* monoclinic zirconium dioxide, Mn dopant on a Zr site, charge 0, spin 3/2, about C1 symmetry, nucleus: O with 1 Mn at 2.03 Å and 3 Zr at 2.18 to 2.29 Å, 2.03 Å from the atom with the most spin: DD-PBE0 on HSE06 geometries ¹⁷O Fermi contact term 0.93 MHz, ¹⁷O anisotropic HFCC A_aniso (A∥ = A_iso + 2A_aniso) 1.97 MHz, CQ(¹⁷O) -3.53 MHz, N↑ − N↓ in the atom's Voronoi cell -0.018 electrons